In₄Sc₂O₉ (P3̄c1), point defect Inᵢ, growth conditions giving the lowest defect formation energy by r2SCAN with HSE06 band edges (remark: further charges may be stable) => defect formation energy E^f for a mid-gap Fermi level 0.33 eV
NpAgLiO₅ (C2/c) by r2SCAN shifted to the HSE06 gap => α at 589 nm (direct transitions only) 12 per μm
TlIrMgH₆ (P312) by DFT-r2SCAN => main component Vzz of the EFG tensor at Ir 5.55 ×10²¹ V/m², quadrupole asymmetry parameter for iridium 0.00
AmK₂TeO₆ (Fm3̄m) by DFT-r2SCAN => cohesive energy Ec 4.36 eV/atom, density ρ 6.38 g/cm3
Ga₃FeSc₄ (P4/mmm) by DFT-r2SCAN => C12 65.5 GPa, C44 58.0 GPa
R3m GeTe(11-20) on Pnma Ca2Si(011) by r2SCAN+rVV10 with HSE06 band edges (remark: this method missed its lab check) => valence band offset ΔEv (positive if lower in Ca₂Si) 0.25 eV, conduction band offset ΔEc (positive if lower in Ca₂Si) 0.18 eV
amorphous Ti₀.₅₄Ni₀.₄₆ by DFT-r2SCAN (remark: a learned potential made the glass; the density missed its lab check) => mean coordination by solid-angle shells 12.363, mean bond length by solid-angle shells 2.70 Å
KCrS₂O₈ (P3̄), absolute temperature 300 K by r2SCAN+U => 4ph percentage of the scattering rate of heat-carrying modes 17, percentage of lattice thermal conductivity from wave-like tunnelling 11
BaIr2In8 (C2/m) by DFT-r2SCAN => Ir quadrupolar coupling constant CQ (absolute value) 47.2 MHz, frequency of the uppermost Ir NQR line 25.4 MHz
ZrTeS4 (P2/m) by r2SCAN+rVV10 shifted to the HSE06 gap => α at 589 nm (direct transitions only) 17 per μm
InBa₈Ge₂ (C2/m) by DFT-r2SCAN => Ge quadrupolar coupling constant CQ (absolute value) 7.28 MHz, frequency of the uppermost Ge NQR line 1.19 MHz
Sc2Mg2Ti (I4/mmm) by r2SCAN + SOC => Ti orbital moment for magnetization along [110] -0.014 μ_B
RhPtGa4 (I41/amd) by DFT-r2SCAN => main component Vzz of the EFG tensor at Pt 0.52 ×10²¹ V/m², quadrupole asymmetry parameter for platinum 0.00
HgBa₂O₃ (R3̄m) by DFT-r2SCAN => Hg quadrupolar coupling constant CQ (absolute value) 728 MHz, frequency of the uppermost Hg NQR line 364 MHz
ScWMn4 (F-43m) by DFT-r2SCAN => Weiss temperature θW -910 K
BiSb₃Te₃S₃ (Cm), p-type conduction by r2SCAN + SOC (remark: The undoped crystal's own electrons and holes change the coefficient by 10 μV/K or more up to 10¹⁸ per cm³ at 300 K, up to 10¹⁹ at 600 K and up to 10¹⁹ at 900 K, and the second set's often at heavier doping and lower temperature too. Those values hang on the gap, and on giving electrons and holes the same relaxation time. r2SCAN usually makes a gap too narrow. HSE06 gives these bands a gap of 0.27 eV) => Seebeck coefficient α for a doping density of 1e+21/cm³ at 300 K 40 μV K⁻¹